| crystal | system | method | remark | result |
|---|---|---|---|---|
| amorphous Si3N4 with 4.3 F and 4.3 NH per nm² | reaction F* + RuO4 → RuO4F* (bound by one of its O in the place of that F), 1.16 nm² cell, gas at 10 Pa | transition-state theory on r2SCAN+rVV10 | this method missed its lab check on sticking probabilities; a higher saddle may lie on the way; its edge-sharing tetrahedra may be unusually reactive; one patch of a glass that a learned potential made; the slab has a lower form; with estimated vibrations | log10(A / s⁻¹) for the reaction from the adsorbed state at 250 °C 11.1; decadic logarithm of the rate coefficient in s⁻¹ for reaction out of the adsorbed state at 250 °C -2.9 |
| bare W(110) surface | reaction Mo(cht)(CO)3 → C10H7MoO3* + H* (by C-H scission; Mo(cht)(CO)3 = tricarbonyl(cycloheptatriene)molybdenum) at a full inhibitor layer of acetic acid (bound by AcOH → C2H3O2* + ½ H2; 7.4 per nm²), less one molecule per cell,, 1.48 nm² periodic slab, gas held at 10 Pa | transition-state theory on r2SCAN+rVV10 | not checked against measurements; a lower path may exist; with estimated vibrations | log10(A / s⁻¹) for the reaction from the adsorbed state at 250 °C 9.4; decadic logarithm of the rate coefficient in s⁻¹ for reaction out of the adsorbed state at 250 °C -18.5 |
| a-Al₂O₃ with a surface OH coverage of 7.2 per nm² | reaction O-H* + MoCl5 → O-MoCl4* + HCl at a full inhibitor layer of benzenethiol (bound by PhSH + OH* → C6H5S* + H2O; 2.7 per nm²), 1.11 nm² periodic slab, gas held at 10 Pa | transition-state theory on r2SCAN+rVV10 | not checked against measurements; from a constrained structure, not a true saddle; one patch of a glass that a learned potential made; the slab has a lower form; with estimated vibrations | log10(A / s⁻¹) for the reaction from the adsorbed state at 400 °C 13.2; decadic logarithm of the rate coefficient in s⁻¹ for reaction out of the adsorbed state at 400 °C 1.4 |
| amorphous Si₂N₂O with surface coverages of 1.7 nm⁻² for NH₂, 3.4 nm⁻² for OH and 3.4 nm⁻² for NH | reaction Ru(tmm)(CO)3 → RuC7H6O3* (in which the surface's Si-N bond parts; Ru(tmm)(CO)3 = tricarbonyl(trimethylenemethane)ruthenium), 1.18 nm² periodic slab, gas held at 10 Pa | transition-state theory on r2SCAN+rVV10 | this method missed its lab check on sticking probabilities; its edge-sharing tetrahedra may be unusually reactive; one patch of a glass that a learned potential made; the slab has a lower form; with estimated vibrations | log10(A / s⁻¹) for the reaction from the adsorbed state at 250 °C 12.5; decadic logarithm of the rate coefficient in s⁻¹ for reaction out of the adsorbed state at 250 °C -8.1 |
| methylated amorphous SiO₂ with 2.8 Si-CH₃/nm² and 1.4 OH/nm² (model of SiOCH) | reaction [C4H10O3P]* + Ru(tmm)(CO)3 → [C4H10O3P]Ru(tmm)(CO)2* + CO (Ru(tmm)(CO)3 = tricarbonyl(trimethylenemethane)ruthenium) at a full inhibitor layer of butylphosphonic acid (bound by BuPO3H2 + OH* → PC4H10O3* + H2O; 0.7 per nm²), 1.45 nm² periodic slab, gas held at 10 Pa | transition-state theory on r2SCAN+rVV10 | not checked against measurements; an unconfirmed saddle; one patch of a glass that a learned potential made; the slab may have a lower form; with estimated vibrations | log10(A / s⁻¹) for the reaction from the adsorbed state at 250 °C 13.1; decadic logarithm of the rate coefficient in s⁻¹ for reaction out of the adsorbed state at 250 °C -5.3 |
| pristine TiN(100) | reaction hexyne → C6H10* (in which its C bonds to the surface's N; hexyne = 3-hexyne), 1.16 nm² periodic slab, gas held at 10 Pa | transition-state theory on r2SCAN+rVV10 | this method missed its lab check on sticking probabilities; with estimated vibrations | log10(A / s⁻¹) for the reaction from the adsorbed state at 250 °C 12.6; decadic logarithm of the rate coefficient in s⁻¹ for reaction out of the adsorbed state at 250 °C 2.7 |
| bare Cu(111) surface | reaction Hf(NMe2)4 → Hf(NMe2)3* + NMe2* (Hf(NMe2)4 = tetrakis(dimethylamido)hafnium) at a full inhibitor layer of acetic acid (bound by AcOH → C2H3O2* + ½ H2; 6.7 per nm²), less one molecule per cell,, 1.48 nm² periodic slab, gas held at 10 Pa | transition-state theory on r2SCAN+rVV10 | not checked against measurements; the inhibitors move aside, over an unknown barrier; with estimated vibrations | log10(A / s⁻¹) for the reaction from the adsorbed state at 250 °C 9.9; decadic logarithm of the rate coefficient in s⁻¹ for reaction out of the adsorbed state at 250 °C 2.9 |
| a-HfO₂ with a surface OH coverage of 6.7 per nm² | reaction [C4H9O3P]H* + Hf(NMe2)4 → [C4H9O3P]Hf(NMe2)3* + HNMe2 (Hf(NMe2)4 = tetrakis(dimethylamido)hafnium) at a full inhibitor layer of butylphosphonic acid (bound by BuPO3H2 + OH* → PC4H10O3* + H2O; 3.3 per nm²), less one molecule per cell,, 1.19 nm² periodic slab, gas held at 10 Pa | transition-state theory on r2SCAN+rVV10 | not checked against measurements; from a constrained structure, not a true saddle; one patch of a glass that a learned potential made; the top may be a constrained point on the way into the layer; the true top may be higher; with estimated vibrations | log10(A / s⁻¹) for the reaction from the adsorbed state at 250 °C 8.6; decadic logarithm of the rate coefficient in s⁻¹ for reaction out of the adsorbed state at 250 °C 3.7 |
| bare Ru(0001) surface | reaction HfCp(NMe2)3 → Hf(C5H5)(NMe2)2* + NMe2* (HfCp(NMe2)3 = (cyclopentadienyl)tris(dimethylamido)hafnium) at a full inhibitor layer of trimethylamine (bound by NMe3 → C3H8N* + ½ H2; 3.2 per nm²), 1.57 nm² periodic slab, gas held at 10 Pa | transition-state theory on r2SCAN+rVV10 | not checked against measurements; from a constrained structure, not a true saddle; the inhibitors move aside, over an unknown barrier; with estimated vibrations | log10(A / s⁻¹) for the reaction from the adsorbed state at 250 °C 8.4; decadic logarithm of the rate coefficient in s⁻¹ for reaction out of the adsorbed state at 250 °C -16.4 |
| bare Co(0001) | reaction MoO2Cl2 → MoO2Cl* + Cl* at a full inhibitor layer of ethanol (bound by EtOH → C2H5O* + ½ H2; 5.4 per nm²), 1.47 nm² cell, gas at 10 Pa | transition-state theory on r2SCAN+rVV10 | not checked against measurements; from a constrained structure, not a true saddle; the adsorbed precursor is ionized, so this holds only at about one per cell; the inhibitors move aside, over an unknown barrier; the top may be a constrained point on the way into the layer; with estimated vibrations | log10(A / s⁻¹) for the reaction from the adsorbed state at 400 °C 12.8; decadic logarithm of the rate coefficient in s⁻¹ for reaction out of the adsorbed state at 400 °C 11.3 |
| bare Mo(110) surface | reaction PhCOOH → C7H5O2* + H* (by C-H scission; PhCOOH = benzoic acid), 1.12 nm² periodic slab, gas held at 10 Pa | transition-state theory on r2SCAN+rVV10 | this method missed its lab check on sticking probabilities; with estimated vibrations | log10(A / s⁻¹) for the reaction from the adsorbed state at 250 °C 12.9; decadic logarithm of the rate coefficient in s⁻¹ for reaction out of the adsorbed state at 250 °C 4.1 |
| hydroxylated monoclinic ZrO2(-111), with 4.5 bridging OH per nm² | reaction Ru(EtCp)2 → Ru(EtCp)* + EtCp* (Ru(EtCp)2 = bis(ethylcyclopentadienyl)ruthenium), 1.33 nm² cell, gas at 10 Pa | transition-state theory on r2SCAN+rVV10 | this method missed its lab check on sticking probabilities; the saddle may be that of another motion; with estimated vibrations | log10(A / s⁻¹) for the reaction from the adsorbed state at 250 °C 12.0; decadic logarithm of the rate coefficient in s⁻¹ for reaction out of the adsorbed state at 250 °C -11.0 |